Simulation summary

compound  case  functional  remark  n-type Schottky barrier for P away from the electrode relative to P toward it [eV]
wurtzite Al0.67Sc0.33N(0001) film sandwiched between two W(110) electrodes under short-circuit boundary conditions  6 cation layers thick, ordered alloy with zigzag minority-cation chains, bcc W strained to match the film, abrupt interfaces, single domain  TASK on r²SCAN+rVV10 geometries  the same calculation in r2SCAN+rVV10 missed its lab check; the film is so thin that its interfaces distort its middle; includes any change in the interface's bonding  -0.66
wurtzite Al0.67Sc0.33N(0001) capacitor with Ru(0001) electrodes under short-circuit boundary conditions  t = 6 cation layers, cation-ordered alloy (minority species in zigzag chains), Ru (hcp) lattice-matched to the film by straining the metal, abrupt monodomain model  PBEsol on r²SCAN+rVV10 geometries  the same calculation in r2SCAN+rVV10 missed its lab check; the film is so thin that its interfaces distort its middle; includes any change in the interface's bonding  -0.49
orthorhombic (Pca2_1) Hf0.5Zr0.5O2(001) ferroelectric capacitor with Ti-terminated TiN(111) electrodes at zero bias  8 cation planes thick, ordered alloy, rock-salt TiN strained to fit the film, abrupt single-domain model, polarization counted from cubic fluorite, with 1/2 O added for each outermost cation at its top interface, at the top electrode  spin-polarized r²SCAN+rVV10 on geometries relaxed without spin  the same calculation in r2SCAN+rVV10 missed its lab check; includes any change in the interface's bonding  0.20
BaTiO3(001) thin-film capacitor (polar tetragonal P4mm phase) with Co-terminated CoAl(001) electrodes at zero bias (short circuit)  17 cation-containing layers, TiO2 facing the electrodes, CoAl of CsCl type strained into registry with the film, atomically abrupt, monodomain  RPBE on r²SCAN+rVV10 geometries  the same calculation in r2SCAN+rVV10 missed its lab check; carriers spilled into the film in r2SCAN+rVV10, so barriers and fields reflect a pinned band edge, not the interface; includes any change in the interface's bonding  0.60
(0001)-oriented wurtzite Al0.67Sc0.33N between short-circuited titanium-terminated TiN(111) electrodes  t_FE = 16 cation layers, ordered alloy (minority-cation zigzag chains), B1-TiN strained to match the FE, single domain, abrupt electrode/FE interfaces  LDA on r²SCAN+rVV10 geometries  the same calculation in r2SCAN+rVV10 missed its lab check; the electrode is strained by up to 5.6%; includes any change in the interface's bonding  -0.95
(0001)-oriented wurtzite Al0.67Sc0.33N between short-circuited tantalum-terminated TaC(111) electrodes  t_FE = 8 cation layers, ordered alloy (minority-cation zigzag chains), B1-TaC strained to match the FE, single domain, abrupt electrode/FE interfaces  PBEsol on r²SCAN+rVV10 geometries  the same calculation in r2SCAN+rVV10 missed its lab check; carriers spilled into the film in r2SCAN+rVV10, so barriers and fields reflect a pinned band edge, not the interface; includes any change in the interface's bonding  1.11
a shorted capacitor of polar (Pca21) Hf0.5Zr0.5O2 (001) between Rh(001) electrodes  8 cation planes thick, ordered alloy, fcc Rh strained to fit the film, abrupt single-domain model, polarization counted from cubic fluorite  LDA on r²SCAN+rVV10 geometries  the same calculation in r2SCAN+rVV10 missed its lab check; the electrode is strained by up to 6.2%; an electrode reconstructed; includes any change in the interface's bonding  -0.37
a shorted capacitor of tetragonal (P4mm) KNbO3 (001) between Pt(001) electrodes  17 cation planes thick, ending in NbO2, fcc Pt strained to fit the film, abrupt single-domain model  spin-polarized r²SCAN+rVV10 on geometries relaxed without spin  the same calculation in r2SCAN+rVV10 missed its lab check; sensitive to the k-mesh; carriers spilled into the film in r2SCAN+rVV10, so barriers and fields reflect a pinned band edge, not the interface; includes any change in the interface's bonding  0.54
a shorted capacitor of tetragonal (P4mm) PbZr0.5Ti0.5O3 (001) between Cu(001) electrodes  17 cation planes thick, ending in (Zr,Ti)O2, ordered alloy, fcc Cu strained to fit the film, abrupt single-domain model  PBEsol on r²SCAN+rVV10 geometries  the same calculation in r2SCAN+rVV10 missed its lab check; a band edge may be pinned at the Fermi level; includes any change in the interface's bonding  1.02
a shorted capacitor of tetragonal (P4mm) BaTiO3 (001) between Rh(001) electrodes  17 cation planes thick, ending in BaO, fcc Rh strained to fit the film, abrupt single-domain model  RPBE on r²SCAN+rVV10 geometries  the same calculation in r2SCAN+rVV10 missed its lab check; a band edge may be pinned at the Fermi level; includes any change in the interface's bonding  -0.34
a shorted capacitor of tetragonal (P4mm) PbTiO3 (001) between Rh(001) electrodes  17 cation planes thick, ending in TiO2, fcc Rh strained to fit the film, abrupt single-domain model  RPBE on r²SCAN+rVV10 geometries  the same calculation in r2SCAN+rVV10 missed its lab check; carriers spilled into the film in r2SCAN+rVV10, so barriers and fields reflect a pinned band edge, not the interface; includes any change in the interface's bonding  0.88
(0001)-oriented wurtzite Al0.67Sc0.33N between short-circuited nitrogen-terminated VN(111) electrodes  t_FE = 8 cation layers, ordered alloy (minority-cation zigzag chains), B1-VN strained to match the FE, single domain, abrupt electrode/FE interfaces  PBEsol with a finer k-mesh on r²SCAN+rVV10 geometries  the same calculation in r2SCAN+rVV10 missed its lab check; an electrode reconstructed; sensitive to spin; includes any change in the interface's bonding  0.04
wurtzite AlN(0001) film sandwiched between two W(110) electrodes under short-circuit boundary conditions  8-cation-layer monodomain film, abrupt interfaces, body-centered cubic tungsten strained to match  RPBE on r²SCAN+rVV10 geometries  the same calculation in r2SCAN+rVV10 missed its lab check; includes any change in the interface's bonding  -0.84
Pt/o-HfO2/Pt stack in short circuit ((001)-oriented Pca2_1 film, (111)-oriented metal)  MFM stack with abrupt interfaces, single-domain FE of 8 cation layers, FCC platinum strained to the FE lattice, P counted from nonpolar cubic fluorite  TASK on r²SCAN+rVV10 geometries  the same calculation in r2SCAN+rVV10 missed its lab check; the electrode is strained by up to 6.2%; an electrode reconstructed; includes any change in the interface's bonding  -0.27
wurtzite Al0.75Sc0.25N(0001) capacitor with Ti-terminated TiB2(0001) electrodes under short-circuit boundary conditions  8-cation-layer monodomain film, minority cations ordered in zigzag chains, sharp interfaces, AlB2-structure TiB2 electrodes strained to the film lattice  PBEsol on r²SCAN+rVV10 geometries  the same calculation in r2SCAN+rVV10 missed its lab check; the electrode is strained by up to 6.8%; includes any change in the interface's bonding  -0.38
a shorted capacitor of polar (Pca21) Hf0.5Zr0.5O2 (111) between Pd(111) electrodes  6 cation planes thick, ordered alloy, fcc Pd strained to fit the film, abrupt single-domain model, polarization counted from cubic fluorite  spin-polarized r²SCAN+rVV10 on geometries relaxed without spin  the same calculation in r2SCAN+rVV10 missed its lab check; includes any change in the interface's bonding  0.17